Calculated properties

| crystal | space group | system | method | result |
|---|---|---|---|---|
| Sc₂Se₂Te | - | As at the Te position in a sheet, substituted fraction x = 1/7 | DFT (PBEsol) | unit-cell parameter a 3.902 Å; thickness excluding van der Waals radii 6.576 Å; average distance from the dopant site to its 6 nearest neighbors 2.821 Å; ΔA_atom/A_atom -1.830 % |
| InGa₂N₃ | P6₃mc | - | DFT (PBEsol) | unit-cell parameter a 3.292 Å; unit-cell edge length c 16.21 Å |